compound & symmetry & system & theory & remark & result \\
\hline
intermetallic Mg$_{3}$LaRh$_{8}$ & Cm, #8 & Mg$_{\mathrm{Rh}}^{0}$ defect (site 2 of 4), 36-atom host supercell, chemical potentials taken from the elemental phases & SG4 & doubtful: it includes the strain energy of another functional's geometry & defect formation energy -0.28 eV \\
Ti$_{4}$C$_{3}$O & Cmmm, #65 & - & DFT (LDA) & - & density of states N(E) averaged over approximately E$_{F}$ ± 0.4 eV 0.327 states/eV per atom \\
LaRuNiGa2 & P4/nmm & (100) surface, 8.7 Å film & DFT-HSE06 & - & work function Φ 3.77 eV \\
ScIn$_{2}$AlN$_{4}$ (scandium indium aluminum nitride) & Amm2, #38 & Cd$_{\mathrm{Sc}}$ defect, 1-in-4 replacement & r2SCAN+D3(BJ) & - & M$_{tot}$ per cell 1 μB; highest spin moment of any atom 0.240 μB \\